DFT results

| Formula | Space group | System | Functional | Result | measured |
|---|---|---|---|---|---|
| Gd1 In4 | P2_1/m, #11 | - | HSE | computed bandgap energy 0.0 eV | - |
| LaCuSe2 | P63/mmc | - | HSE | calculated density 4.446 g/cm3; mean NN distance 2.450 angstrom; unit-cell edge length a 4.562 angstrom; lattice parameter c 14.94 angstrom; d_avg (Se site to first-shell neighbours) 2.261 angstrom | LaCuSe2 (monoclinic, P21/c): density = 6.65 g/cm³ (X-ray) |
| Al1 Ga4 In1 P6 | Pmm2, #25 | +3% uniaxial strain along [001] | HSE | unit-cell edge length a 3.872 angstrom; b-axis length 3.874 angstrom; lattice parameter c 17.15 angstrom; calculated density 3.915 g/cm3; mean NN distance 2.394 angstrom; shortest bond length from P to its first coordination sphere 2.375 angstrom | - |
| La1 Sb6 Y5 | C2/m, #12 | - | r²SCAN | shortest bond length from Sb to its first coordination sphere 3.077 angstrom; distance from antimony to the furthest atom in its first coordination sphere 3.203 angstrom | - |